Simulation summary

crystal & space group & system & method & largest local d moment surviving at long times in the paramagnet [μ_B] & maximum equal-time d-shell moment [μ_B] \\
\hline
Cr2CaSe4 & P2/m, monoclinic & V_Se^0 (3-fold site), 28-atom host supercell & PBEsol+DMFT & 3.951 & 4.058 \\